Computed values

Ru(dmbd)(CO)3 adsorbed on Ru(0001) precovered with 5.0 O per nm², 1.59 nm² cell, dmbd: 2,3-dimethylbutadiene by r2SCAN+rVV10//rev-vdW-DF2 (remark: the same calculation in rev-vdW-DF2 missed its lab check on clean surfaces) -> adsorption energy E$_{ads}$ (negative = bound) -3.50 eV
gas-phase reaction Fe(CO)4(SMe2) → Fe(CO)3(SMe2) + CO by a collision-limit estimate on PBE0-D3(BJ) (remark: not checked against measurements; a ground state's spin is unsure) -> log10(k∞,max/s⁻¹) at 200 °C 5.2, log10(k∞,max/s⁻¹) at 300 °C 7.8, log10(k∞,max/s⁻¹) at 400 °C 9.6
hexagonal TaSi$_{2}$ (P6$_{2}$22), Ge substituting for Ta at the (0001) stacking fault, with a shift of 1/6[2-1-10] by r2SCAN (remark: not checked against measurements; a lower structure may be missing) -> E$_{seg}$ at the site nearest the fault plane, negative for binding -0.169 eV, Δγ per 1% of sites (dilute random solution estimate) 0.3 mJ/m²
monoclinic HfO$_{2}$, Co atom occupying a Hf lattice site, net spin 4 μB at charge -1 and 3 μB at charge -2 by HISS (remark: such values missed their lab check) -> vertical PL energy, conduction band electron captured by the defect at q = -1 3.05 eV, vertical photoionization energy for electron emission from charge state -2 5.21 eV
InAl7N8 (Cm), Y on Al's site, an ordered alloy, on the 2a site with 4 N neighbours at a mean 1.91 Å by r2SCAN with HSE06 band edges + a polaron self-interaction correction (remark: may be too deep; less sure for a partly filled d or f shell; the host's gap may be too narrow) -> (+/0) defect level above the top of the valence band 0.28 eV, donor ionization energy (+/0) 4.25 eV
P42/nmc tetragonal ZrO$_{2}$, Be on 3.12% of cation sites, compensating O vacancies on 1.56% of O sites, clamped to the polar phase's (111) plane at 0% biaxial strain, in its own lowest orientation, one quasi-random Zr31BeO63 cell by PBEsol (remark: not checked against measurements) -> shortest lattice parameter of the pseudocubic cell 5.063 Å, median of the three pseudocubic lattice parameters 5.075 Å, longest cell edge in the pseudocubic setting 5.174 Å
clean NiAl(110), C atom (bonded to H and 2 C; one of 3 alike) of intact adsorbed pyridine, coverage 1.08 per nm² by r2SCAN ΔSCF on r2SCAN+rVV10 geometries (remark: its lab check passed, but had no case like this; a charge-transfer final state, so the main line may lie higher) -> C 1s binding energy (referenced to the Fermi level, calibrated to one measured line) 285.12 eV
ferroelectric LiTaO$_{3}$, In atom occupying a Ta lattice site by DD-RSH-CAM -> (4+/3+) defect level above the top of the valence band 1.35 eV, (4+/3+) defect level below the bottom of the conduction band 5.27 eV, (3+/-) defect level above the top of the valence band 2.08 eV, (3+/-) defect level below the bottom of the conduction band 4.54 eV, (-/2-) defect level above the top of the valence band 2.20 eV, (-/2-) defect level below the bottom of the conduction band 4.42 eV
amorphous In-Ga-Zn-O (In:Ga:Zn = 1:3:2), Ga atom (bonded to 5 O; to 4 O without the defect; 3.58 Å from the defect) at an O vacancy (charge +2; the missing O was bonded to 2 In, 1 Ga and 1 Zn; nearest metals Ga at 2.1 Å, In at 2.3 Å, Zn at 2.5 Å, In at 2.7 Å and Ga at 3.6 Å) by HSE06 on r2SCAN geometries (remark: such values missed their lab check; a learned potential made the glass; includes a lasting rearrangement of the glass) -> ⁷¹Ga quadrupole coupling C_Q (eQV_zz/h) -19.7 MHz
Al(CH$_{3}$)* dissociation into Al* and CH$_{3}$* on Mo(321) by optB88-vdW//rev-vdW-DF2 (remark: the same calculation in rev-vdW-DF2 missed its lab check) -> activation barrier relative to the adsorbed reactant 0.16 eV
gaseous Zn(nPr), name: propylzinc by r2SCAN-D4//ωB97X-D3(BJ) (remark: not checked against measurements) -> vertical ionisation energy (VIE) 7.09 eV, adiabatic ionization energy 6.94 eV, vertical electron affinity 0.60 eV, adiabatic electron affinity (EA_a) 0.74 eV, vertical detachment energy (VDE) of the anion 0.79 eV
substitutional N on the O site in amorphous In-Ga-O (In:Ga = 3:1), at an O site originally bonded to In at 2.13 Å, In at 2.21 Å, In at 2.31 Å, In at 2.64 Å by r2SCAN (remark: a learned potential made the glass; not checked against measurements, and a related check on crystals missed; one site in one model) -> O-vacancy filling reaction energy vs. ½N$_{2}$ (q$_{empty}$ = 0, q$_{filled}$ = -1, E$_{F}$ at CBM, favorable below zero) 0.92 eV, O-vacancy filling reaction energy vs. ½N$_{2}$ (q$_{empty}$ = +2, q$_{filled}$ = -1, E$_{F}$ at CBM, favorable below zero) 2.42 eV